Simulation summary

## Gd3YO6 (R-3)
DFT-r2SCAN results
free path beyond which half of the heat is carried at 300 K by the Boltzmann equation in r2SCAN: 111.5 nm
share of the heat-carrying phonons' scattering that is by four-phonon collisions at 300 K by the Boltzmann equation in r2SCAN: 2.6 %

## NiSc2 (Fd-3m, #227), (100)-oriented surface, no spin
r2SCAN+rVV10 results
surface energy: 1.75 J/m2